Calculated properties

| Crystal | Space group | System | Method | Remark | Result |
|---|---|---|---|---|---|
| Co2Al2Cu3 | I4mm | - | PET-OMat-S (machine-learned potential) | - | G_Hill 47.82 GPa; Hill Young's modulus EH 129.7 GPa; elastic constant C11 167.6 GPa; elastic constant C12 150.6 GPa; elastic constant C13 140.6 GPa; elastic constant C33 157.4 GPa |
| LiLu2NbO6 | P21/c | under biaxial strain of +0.8% in the (010) plane | HISS+SOC | - | conduction-band effective mass 1.34 mₑ |
| C4H6N4O3Se2 | P-1 | with the lattice vectors of C4H6N4O3S2 | HSEsol | - | calculated minimum direct band gap 4.044 eV; reciprocal of the direction-averaged inverse hole effective mass 3.487 mₑ |
| CaEu2Al6Ge6 | P-31m | -4.5% biaxial strain parallel to (0001), zero out-of-plane strain | r2SCAN | - | calculated E_gap 0.00 eV |
| In5P2AsSb2 | I-4m2 | - | PBEsol | - | G_Hill 24.80 GPa; Hill Young's modulus EH 64.39 GPa; elastic constant C11 91.52 GPa; elastic constant C12 26.85 GPa; elastic constant C13 41.94 GPa; elastic constant C33 73.43 GPa |
| Ge4SSe2Te | I-4m2 | - | r2SCAN | - | volumetric mass density 5.549 g/cm^3; mean NN distance 2.757 Å; a 5.674 Å; lattice parameter c 11.30 Å; average Ge-site bond length (6 nearest neighbors) 2.834 Å |
| V2Fe3Ni3 | Pmmm | - | PET-OMat-S (machine-learned potential) | - | volume 11.4 Å3/atom |
| MgCoSn | P4/nmm | - | RPA@r2SCAN | doubtful: it includes the strain energy of another functional's geometry | heat of formation -0.12 eV atom⁻¹ |
| Ge5Si3C6 | Cm | +2% biaxial strain parallel to (001), zero out-of-plane strain | LDA | - | density of electronic states g(E) within roughly 0.4 eV on either side of the Fermi level 0.088 states/eV per atom |
| C9H3BCl4F2N2 | P-1 | under 1.5 GPa | HSE06+D3(BJ) | - | calculated E_gap 2.06 eV |
| TaCoAg | Cmcm | uniaxial strain ε = +1.6% along [010] | PET-MAD-S 1.6 (machine-learned potential) | - | volume 15.1 Å3/atom |
| PbMg7S6Se2 | P3m1 | - | r2SCANh | - | volume 24.7 Å3/atom |